Computed values

[r²SCAN] BiSn₂Ti₈ (C2/m): 46 component of the elastic stiffness tensor in Voigt notation = 23.4 GPa
[r²SCAN] Y₃SiS₂ (Immm): 44 component of the elastic stiffness tensor in Voigt notation = 43.7 GPa, 55 component of the elastic stiffness tensor in Voigt notation = 84.2 GPa, 66 component of the elastic stiffness tensor in Voigt notation = 46.2 GPa
[r²SCAN] Pu₂NiBaS₄ (Cmcm): 44 component of the elastic stiffness tensor in Voigt notation = 33.7 GPa, 55 component of the elastic stiffness tensor in Voigt notation = 33.5 GPa, 66 component of the elastic stiffness tensor in Voigt notation = 50.0 GPa
[r2SCAN+rVV10] CuVO4 (Imma): 44 component of the elastic stiffness tensor in Voigt notation = 8.9 GPa, 55 component of the elastic stiffness tensor in Voigt notation = 23.7 GPa, 66 component of the elastic stiffness tensor in Voigt notation = 117 GPa
[r²SCAN] KHC4O4Cl2 (P1): 24 component of the elastic stiffness tensor in Voigt notation = 0.3 GPa, 25 component of the elastic stiffness tensor in Voigt notation = -5.7 GPa, 26 component of the elastic stiffness tensor in Voigt notation = 4.4 GPa, 34 component of the elastic stiffness tensor in Voigt notation = 2.2 GPa, 35 component of the elastic stiffness tensor in Voigt notation = -1.5 GPa, 36 component of the elastic stiffness tensor in Voigt notation = 1.3 GPa
[r²SCAN] MnLaSe₃ (Pnma): 44 component of the elastic stiffness tensor in Voigt notation = 29.8 GPa, 55 component of the elastic stiffness tensor in Voigt notation = 32.2 GPa, 66 component of the elastic stiffness tensor in Voigt notation = 26.4 GPa
[r²SCAN] CuPdGe (C2/m): 44 component of the elastic stiffness tensor in Voigt notation = 48.3 GPa, 55 component of the elastic stiffness tensor in Voigt notation = 41.1 GPa, 66 component of the elastic stiffness tensor in Voigt notation = 44.7 GPa, 15 component of the elastic stiffness tensor in Voigt notation = 15.7 GPa, 25 component of the elastic stiffness tensor in Voigt notation = -12.0 GPa, 35 component of the elastic stiffness tensor in Voigt notation = -9.1 GPa
[r²SCAN] Ti3Pd3Ge2Si (P-62m): 11 component of the elastic stiffness tensor in Voigt notation = 272 GPa, 12 component of the elastic stiffness tensor in Voigt notation = 115 GPa, 13 component of the elastic stiffness tensor in Voigt notation = 132 GPa, 33 component of the elastic stiffness tensor in Voigt notation = 222 GPa, 44 component of the elastic stiffness tensor in Voigt notation = 92.1 GPa
[r2SCAN+rVV10] InCsI₄ (P2₁/c): 11 component of the elastic stiffness tensor in Voigt notation = 17.8 GPa, 12 component of the elastic stiffness tensor in Voigt notation = 5.9 GPa, 13 component of the elastic stiffness tensor in Voigt notation = 5.5 GPa, 22 component of the elastic stiffness tensor in Voigt notation = 20.5 GPa, 23 component of the elastic stiffness tensor in Voigt notation = 6.1 GPa, 33 component of the elastic stiffness tensor in Voigt notation = 19.9 GPa
[r²SCAN] Ca₅Sr₇ (Cmmm): 11 component of the elastic stiffness tensor in Voigt notation = 19.6 GPa, 12 component of the elastic stiffness tensor in Voigt notation = 14.4 GPa, 13 component of the elastic stiffness tensor in Voigt notation = 11.8 GPa, 22 component of the elastic stiffness tensor in Voigt notation = 15.1 GPa, 23 component of the elastic stiffness tensor in Voigt notation = 11.2 GPa, 33 component of the elastic stiffness tensor in Voigt notation = 20.8 GPa
[r²SCAN] Al₇Cu₂Sr₃ (R3̄m): 11 component of the elastic stiffness tensor in Voigt notation = 118 GPa, 12 component of the elastic stiffness tensor in Voigt notation = 30.6 GPa, 13 component of the elastic stiffness tensor in Voigt notation = 36.4 GPa, 33 component of the elastic stiffness tensor in Voigt notation = 125 GPa, 44 component of the elastic stiffness tensor in Voigt notation = 51.1 GPa, 14 component of the elastic stiffness tensor in Voigt notation = -3.2 GPa
[r²SCAN] ZrHfN (P3m1): 11 component of the elastic stiffness tensor in Voigt notation = 328 GPa, 12 component of the elastic stiffness tensor in Voigt notation = 50.7 GPa, 13 component of the elastic stiffness tensor in Voigt notation = 94.3 GPa, 33 component of the elastic stiffness tensor in Voigt notation = 342 GPa, 44 component of the elastic stiffness tensor in Voigt notation = 53.4 GPa, 14 component of the elastic stiffness tensor in Voigt notation = 40.4 GPa
[r2SCAN+rVV10] BiInCa (Cmcm): 44 component of the elastic stiffness tensor in Voigt notation = 17.5 GPa, 55 component of the elastic stiffness tensor in Voigt notation = 22.0 GPa, 66 component of the elastic stiffness tensor in Voigt notation = 22.3 GPa
[r²SCAN] LiGeSe₂ (P1̄): 44 component of the elastic stiffness tensor in Voigt notation = 19.6 GPa, 55 component of the elastic stiffness tensor in Voigt notation = 11.4 GPa, 66 component of the elastic stiffness tensor in Voigt notation = 11.3 GPa, 14 component of the elastic stiffness tensor in Voigt notation = -0.5 GPa, 15 component of the elastic stiffness tensor in Voigt notation = -0.9 GPa, 16 component of the elastic stiffness tensor in Voigt notation = -2.4 GPa
[r²SCAN] Sr3Ge2B6O16 (P-1): 11 component of the elastic stiffness tensor in Voigt notation = 181 GPa, 12 component of the elastic stiffness tensor in Voigt notation = 53.3 GPa, 13 component of the elastic stiffness tensor in Voigt notation = 57.9 GPa, 22 component of the elastic stiffness tensor in Voigt notation = 139 GPa, 23 component of the elastic stiffness tensor in Voigt notation = 50.2 GPa, 33 component of the elastic stiffness tensor in Voigt notation = 203 GPa
[r²SCAN] YbAu2Si2 (I4/mmm): 11 component of the elastic stiffness tensor in Voigt notation = 170 GPa, 12 component of the elastic stiffness tensor in Voigt notation = 58.5 GPa, 13 component of the elastic stiffness tensor in Voigt notation = 94.0 GPa, 33 component of the elastic stiffness tensor in Voigt notation = 190 GPa, 44 component of the elastic stiffness tensor in Voigt notation = 50.4 GPa, 66 component of the elastic stiffness tensor in Voigt notation = 22.4 GPa
[r2SCAN+rVV10] MoO(P2O7) (C2/m): 46 component of the elastic stiffness tensor in Voigt notation = -12.0 GPa
[r²SCAN] InAgBa₂O₄ (P4/mmm): 11 component of the elastic stiffness tensor in Voigt notation = 162 GPa, 12 component of the elastic stiffness tensor in Voigt notation = 52.2 GPa, 13 component of the elastic stiffness tensor in Voigt notation = 47.5 GPa, 33 component of the elastic stiffness tensor in Voigt notation = 175 GPa, 44 component of the elastic stiffness tensor in Voigt notation = 9.2 GPa, 66 component of the elastic stiffness tensor in Voigt notation = 46.7 GPa
[r2SCAN+U+rVV10] CoSeO₄·5H₂O (P1̄): 45 component of the elastic stiffness tensor in Voigt notation = -1.5 GPa, 46 component of the elastic stiffness tensor in Voigt notation = -3.2 GPa, 56 component of the elastic stiffness tensor in Voigt notation = 0.3 GPa
[r²SCAN] RuCr₂C (R3m): 11 component of the elastic stiffness tensor in Voigt notation = 452 GPa, 12 component of the elastic stiffness tensor in Voigt notation = 117 GPa, 13 component of the elastic stiffness tensor in Voigt notation = 115 GPa, 33 component of the elastic stiffness tensor in Voigt notation = 433 GPa, 44 component of the elastic stiffness tensor in Voigt notation = 109 GPa, 14 component of the elastic stiffness tensor in Voigt notation = -8.0 GPa
[r²SCAN] MoWV₃ (C2/m): 44 component of the elastic stiffness tensor in Voigt notation = 65.1 GPa, 55 component of the elastic stiffness tensor in Voigt notation = 79.2 GPa, 66 component of the elastic stiffness tensor in Voigt notation = 56.5 GPa, 15 component of the elastic stiffness tensor in Voigt notation = 12.9 GPa, 25 component of the elastic stiffness tensor in Voigt notation = -30.1 GPa, 35 component of the elastic stiffness tensor in Voigt notation = 17.8 GPa
[r²SCAN] NiCr3S6 (R-3): 15 component of the elastic stiffness tensor in Voigt notation = -7.1 GPa
[r2SCAN+rVV10] C₄H₁₁NO₂ (P2₁/c): 11 component of the elastic stiffness tensor in Voigt notation = 20.5 GPa, 12 component of the elastic stiffness tensor in Voigt notation = 9.4 GPa, 13 component of the elastic stiffness tensor in Voigt notation = 16.0 GPa, 22 component of the elastic stiffness tensor in Voigt notation = 20.5 GPa, 23 component of the elastic stiffness tensor in Voigt notation = 13.3 GPa, 33 component of the elastic stiffness tensor in Voigt notation = 31.1 GPa
[r²SCAN] Sn₂In₃RhY₃ (P6̄2m): 11 component of the elastic stiffness tensor in Voigt notation = 132 GPa, 12 component of the elastic stiffness tensor in Voigt notation = 49.1 GPa, 13 component of the elastic stiffness tensor in Voigt notation = 50.0 GPa, 33 component of the elastic stiffness tensor in Voigt notation = 139 GPa, 44 component of the elastic stiffness tensor in Voigt notation = 62.5 GPa